Calculated properties

Q: What does r2SCAN+D3(BJ)-ATM give for cubic As1 F6 Li1 Rb2 in Fm-3m?
A: The lowest zone-centre optic mode frequency (negative when imaginary) is -117.0 cm-1, the average ε∞ is 2.483, the direction-averaged n(0) is 1.576 and the optical birefringence (extraordinary minus ordinary) is 0.000.

Task: estimate the PET-OMat-S (machine-learned potential) result for trigonal Bi1 Cu1 Ge1 in P3m1.
Answer: shear modulus (VRH average) 11.27 GPa, Hill-averaged Young's modulus 31.23 GPa, C11 102.7 GPa, C12 52.90 GPa, C13 27.69 GPa and C33 43.24 GPa

Task: estimate the HSE06 hybrid DFT result for rhombohedral Cd1 Ge1 In2 O6 in R3.
Answer: theoretical smallest direct gap 2.860 eV

Q: What does DFT (PBEsol) give for tetragonal aluminium monoxycarbide (Al2CO) in I-42d (+1% [100] uniaxial strain)?
A: The atomic volume is 11 Å³ per atom.